## Cd3AsI2Cl (Pm, No. 6)
HSE results
assured n-type complexity factor calculated with the HSE06 hybrid functional: 1
assured electron density-of-states effective mass (HSE06): 0.18 mₑ
minimum vertical separation between the two lowest conduction bands near the CBM (HSE06, up to 5 eV): 1.01 eV
average effective mass of the heavier carrier (HSE06): 0.475 mₑ